Calculated properties

1. Pb at the Σ5 (310)[001] symmetric tilt grain boundary in fcc Cu, one solute atom per 0.81 nm²: DFT-PBEsol (remark: only its sign in r2SCAN was checked against measurements) change in Griffith work of interfacial separation per solute atom (Rice-Wang, negative if embrittling), solute at the energetically preferred site on either fracture surface -1.17 eV